DFT results

[v2-sregTM] LaAu3Ge (space group Cm): D(E) averaged from about 0.2 eV below to about 0.2 eV above E_F = 0.434 states/eV per atom
[DFT (PBEsol)] Ba8IrO2 (space group P-1), neutral O interstitial, 33-atom cell, from the pure elements: E_f = -4.8 eV
[HSE06+D3(BJ)] YCu2Sb2S2O4 (space group I4/mmm), P substituting for S, 1 in 8: D(E) averaged from about 0.4 eV below to about 0.4 eV above E_F = 0.158 states/eV per atom
[DFT (PBEsol)] Cs₂KI₃, film, in (112̄0) orientation,, t_film ≈ 10 Å, surface ∥ parent {110}_cubic, outermost Cs → Rb: E_vac − E_CBM = 1.9 eV
[optB88-vdW] ScNbAs (space group P4/nmm), Ti substituting for Sc, 1 in 8: D(E) averaged from about 0.4 eV below to about 0.4 eV above E_F = 0.626 states/eV per atom
[N12] full-Heusler MnCo₂Al, Au_Co center, 1 out of 16 (remark: doubtful: it includes the strain energy of another functional's geometry): energy of substitution = 1.1 eV
[DFT (PBEsol)] (101) TlAlPo₂ surface (space group I4/mcm), 10.7 Å slab: E_vac − E_VBM = 4.6 eV
[DFT (PBEsol)] Ga₃PSb₂ (space group P3m1): D(E) averaged from about 0.2 eV below to about 0.2 eV above E_F = 0.051 states/eV per atom
[HSEsol] InGaAlN3 (space group Cc), Cd substituting for In, 1 in 6 (remark: doubtful: the k-mesh, or the interpolation on it, may be too coarse): calculated energy gap between occupied and unoccupied states = 0.000 eV
[DFT (r2SCAN)] Au₄InSnSb₂ (space group Fmmm): D(E) averaged from about 0.4 eV below to about 0.4 eV above E_F = 0.413 states/eV per atom
[r²SCAN+D3(BJ)] Ga₂AlBAs₄ (space group Cm), C_As center (site 1 of 4), 1 out of 36 (remark: doubtful): energy of substitution = 1.6 eV
[DFT (r2SCAN)] LaZn₂In (space group Pmma): E_form = -0.5 eV atom⁻¹